crystal  method  remark  contact potential difference Φ(film) − Φ(substrate) [eV]
tetragonal tantalum dioxide (100)/tetragonal titanium diantimonide (110) junction  r2SCAN+rVV10  the work of separation and contact potential missed their lab checks  -0.08
C2/m CuAl(11-2) on I41/amd Sn(110)  r2SCAN+rVV10  the work of separation and contact potential missed their lab checks  -0.15
P-62m TaN(11-20) on P4/mbm V3B2(100)  r2SCAN+rVV10  -  0.84
tantalum nitride (11-20) (P-62m)/body-centered cubic niobium(110) junction  r2SCAN+rVV10  -  0.35
I4/mmm MoSi2(001) on Pnnm PtGe2(101)  r2SCAN+rVV10  the work of separation missed its lab check  0.07
α-Ga(111)/tantalum nitride (11-20) (P-62m) junction  r2SCAN+rVV10  -  -0.80
B2 NdZn(110)/ε-Ni3N(11-21) junction  r2SCAN+rVV10  the work of separation and contact potential missed their lab checks  -1.79
tantalum nitride (11-20) (P-62m)/rhombohedral antimony(0001) junction  r2SCAN+rVV10  -  0.99
P63mc MoN(10-10) on Fm-3m Co(100)  r2SCAN+rVV10  the work of separation and contact potential missed their lab checks  0.48
Fd-3m LaNi2(111) on Pnma CoB(001)  r2SCAN+rVV10  -  -1.77
tantalum nitride (11-20) (P-62m)/tetragonal MnGa(101) junction  r2SCAN+rVV10  -  0.43
tetragonal titanium aluminide (110)/tantalum nitride (11-20) (P-62m) junction  r2SCAN+rVV10  -  -0.85
hexagonal manganese antimonide (10-10)/tetragonal Pd4Se(100) junction  r2SCAN+rVV10  the work of separation and contact potential missed their lab checks  -0.33
cubic YIr2(111)/ζ-Fe2N-type ditungsten carbide (010) junction  r2SCAN+rVV10  the work of separation and contact potential missed their lab checks  -0.44
tetragonal yttrium disilicide (001)/C49 zirconium disilicide (010) junction  r2SCAN+rVV10  the work of separation missed its lab check  0.51
Fd-3m SrPd2(110) on Fm-3m HgPo(110)  r2SCAN+rVV10  the work of separation and contact potential missed their lab checks  -1.56